r2SCAN meta-GGA run on ordered In₀.₆₂₅Ga₀.₃₇₅N (P-4, No. 81), neutral Ga vacancy (remark: unsure) finished: change in net magnetic moment per vacancy = 0.00 μ_B
r2SCAN meta-GGA run on La₉BaGe₂S₈ (Pmma, No. 51) finished: bulk modulus B = 71 GPa
r2SCAN meta-GGA run on Pb3SnO5 (Pmc21) finished: calculated direct gap Eg^dir = 2.55 eV
r2SCAN meta-GGA run on Zr3Ni (Cmcm), (001) surface, no spin finished: workfunction = 3.8 eV